Computed values

Within DFT-HSE06, WMo2STe4Se [Cm, no. 8] (remark: doubtful: it includes the strain energy of another functional's geometry) is found to have an energy of mixing from WMo2SSe5 and WMo2STe5 in the Cm structure of 4.975 meV/atom.